Q: What does G0W0 from r²SCAN give for wurtzite AlN (space group P63mc)?
A: The calculated least direct gap by G0W0 with spin-orbit coupling is 6.37 eV and the calculated excess of the least direct gap over the band gap by G0W0 with spin-orbit coupling is 0.00 eV.

Task: estimate the G0W0 from r²SCAN (with r²SCAN's spin-orbit coupling added) result for Sn3SiO5 (space group P21).
Answer: calculated least direct gap by G0W0 with spin-orbit coupling 3.24 eV and calculated excess of the least direct gap over the band gap by G0W0 with spin-orbit coupling 0.32 eV

Q: What does G0W0 from r²SCAN (with r²SCAN's spin-orbit coupling added) give for GaVO4 (gallium vanadate) (space group P3121)?
A: The calculated least direct gap by G0W0 with spin-orbit coupling is 6.04 eV and the calculated excess of the least direct gap over the band gap by G0W0 with spin-orbit coupling is 0.00 eV.

Task: estimate the G0W0 from r²SCAN (with r²SCAN's spin-orbit coupling added) result for Cd3BeO4 (space group Pmn21).
Answer: calculated least direct gap by G0W0 with spin-orbit coupling 1.99 eV and calculated excess of the least direct gap over the band gap by G0W0 with spin-orbit coupling 0.00 eV

Q: What does G0W0 from r²SCAN (with r²SCAN's spin-orbit coupling added) give for AgInI2 (space group I4/mcm)?
A: The calculated least direct gap by G0W0 with spin-orbit coupling is 1.64 eV and the calculated excess of the least direct gap over the band gap by G0W0 with spin-orbit coupling is 0.00 eV.

Q: What does G0W0 from r²SCAN (with r²SCAN's spin-orbit coupling added) give for SrGa2Te4 (space group Cccm)?
A: The calculated least direct gap by G0W0 with spin-orbit coupling is 1.57 eV and the calculated excess of the least direct gap over the band gap by G0W0 with spin-orbit coupling is 0.34 eV.

Q: What does G0W0 from r²SCAN (with r²SCAN's spin-orbit coupling added) give for NaLiBiSbSe4 (space group P2/m)?
A: The calculated least direct gap by G0W0 with spin-orbit coupling is 1.30 eV and the calculated excess of the least direct gap over the band gap by G0W0 with spin-orbit coupling is 0.08 eV.

Q: What does G0W0 from r²SCAN (with r²SCAN's spin-orbit coupling added) give for alpha-germanium selenide?
A: The calculated least direct gap by G0W0 with spin-orbit coupling is 1.54 eV and the calculated excess of the least direct gap over the band gap by G0W0 with spin-orbit coupling is 0.00 eV.

Task: estimate the G0W0 from r²SCAN (with r²SCAN's spin-orbit coupling added) result for CdZn2BeTe4 (space group I-4).
Answer: calculated least direct gap by G0W0 with spin-orbit coupling 2.51 eV and calculated excess of the least direct gap over the band gap by G0W0 with spin-orbit coupling 0.00 eV

Task: estimate the G0W0 from r²SCAN (with r²SCAN's spin-orbit coupling added) result for Sr2Mg2As2S (space group R-3m).
Answer: calculated least direct gap by G0W0 with spin-orbit coupling 3.17 eV and calculated excess of the least direct gap over the band gap by G0W0 with spin-orbit coupling 0.64 eV

Q: What does G0W0 from r²SCAN (with r²SCAN's spin-orbit coupling added) give for As4O6 (space group P63/mmc)?
A: The calculated least direct gap by G0W0 with spin-orbit coupling is 6.65 eV and the calculated excess of the least direct gap over the band gap by G0W0 with spin-orbit coupling is 0.03 eV.

Q: What does G0W0 from r²SCAN (with r²SCAN's spin-orbit coupling added) give for MgCdSi2As4 (space group I-4)?
A: The calculated least direct gap by G0W0 with spin-orbit coupling is 2.05 eV and the calculated excess of the least direct gap over the band gap by G0W0 with spin-orbit coupling is 0.00 eV.

Task: estimate the G0W0 from r²SCAN (with r²SCAN's spin-orbit coupling added) result for Nowotny–Juza lithium zinc arsenide.
Answer: calculated least direct gap by G0W0 with spin-orbit coupling 1.69 eV and calculated excess of the least direct gap over the band gap by G0W0 with spin-orbit coupling 0.00 eV

Task: estimate the G0W0 from r²SCAN (with r²SCAN's spin-orbit coupling added) result for LaBiO2Te (space group I4mm).
Answer: calculated least direct gap by G0W0 with spin-orbit coupling 1.45 eV and calculated excess of the least direct gap over the band gap by G0W0 with spin-orbit coupling 0.16 eV

Q: What does G0W0 from r²SCAN (with r²SCAN's spin-orbit coupling added) give for NaLiSbAsO6 (space group R3)?
A: The calculated least direct gap by G0W0 with spin-orbit coupling is 6.21 eV and the calculated excess of the least direct gap over the band gap by G0W0 with spin-orbit coupling is 0.14 eV.

Q: What does G0W0 from r²SCAN (with r²SCAN's spin-orbit coupling added) give for CdBeS2 (space group I-42d)?
A: The calculated least direct gap by G0W0 with spin-orbit coupling is 3.96 eV and the calculated excess of the least direct gap over the band gap by G0W0 with spin-orbit coupling is 0.00 eV.

Task: estimate the G0W0 from r²SCAN (with r²SCAN's spin-orbit coupling added) result for (NH4)3CsSn4Cl12 (space group P1).
Answer: calculated least direct gap by G0W0 with spin-orbit coupling 4.33 eV and calculated excess of the least direct gap over the band gap by G0W0 with spin-orbit coupling 0.02 eV

Q: What does G0W0 from r²SCAN (with r²SCAN's spin-orbit coupling added) give for AgPbAuO2 (space group C2/c)?
A: The calculated least direct gap by G0W0 with spin-orbit coupling is 1.86 eV and the calculated excess of the least direct gap over the band gap by G0W0 with spin-orbit coupling is 0.31 eV.

Task: estimate the G0W0 from r²SCAN result for NaBC (space group Cmce).
Answer: calculated least direct gap by G0W0 with spin-orbit coupling 1.74 eV and calculated excess of the least direct gap over the band gap by G0W0 with spin-orbit coupling 0.50 eV

Task: estimate the G0W0 from r²SCAN (with r²SCAN's spin-orbit coupling added) result for CsVO2Cl2 (space group Pnma).
Answer: calculated least direct gap by G0W0 with spin-orbit coupling 5.95 eV and calculated excess of the least direct gap over the band gap by G0W0 with spin-orbit coupling 0.00 eV

Q: What does G0W0 from r²SCAN (with r²SCAN's spin-orbit coupling added) give for cubic double perovskite strontium aluminum niobate?
A: The calculated least direct gap by G0W0 with spin-orbit coupling is 5.07 eV and the calculated excess of the least direct gap over the band gap by G0W0 with spin-orbit coupling is 0.00 eV.

Task: estimate the G0W0 from r²SCAN (with r²SCAN's spin-orbit coupling added) result for MgIn2SiAs4 (space group I-42m).
Answer: calculated least direct gap by G0W0 with spin-orbit coupling 1.46 eV and calculated excess of the least direct gap over the band gap by G0W0 with spin-orbit coupling 0.00 eV

Q: What does G0W0 from r²SCAN (with r²SCAN's spin-orbit coupling added) give for kyawthuite (BiSbO4) (space group C2/c)?
A: The calculated least direct gap by G0W0 with spin-orbit coupling is 4.46 eV and the calculated excess of the least direct gap over the band gap by G0W0 with spin-orbit coupling is 0.04 eV.

Task: estimate the G0W0 from r²SCAN (with r²SCAN's spin-orbit coupling added) result for GaOF (space group Pmmn).
Answer: calculated least direct gap by G0W0 with spin-orbit coupling 5.76 eV and calculated excess of the least direct gap over the band gap by G0W0 with spin-orbit coupling 0.00 eV